DFT results

At the r2SCAN+rVV10 level, marcasite-type CuSe2(010) on orthorhombic Si2N2O(110) shows a shortest distance across of 1.84 Å and an interface dipole of -0.634 eV.